Simulation summary

With r2SCAN meta-GGA, we obtain for tetragonal InPtGe (P4/nmm) (remark: metallic, and in good metals electrons carry most of the heat) a Pugh's ratio B/G of 4.00, a speed of sound (longitudinal) of 3.81 km/s, a S-wave velocity VS of 1.65 km/s, a Debye velocity of 1.87 km/s, a TD of 205 K and a minimal lattice thermal conductivity (k_min) of 0.54 W m⁻¹ K⁻¹.
Calculations on orthorhombic Rb3BrCl2 (Immm) with r²SCAN+rVV10 yield an E_f of -2.2 eV/atom.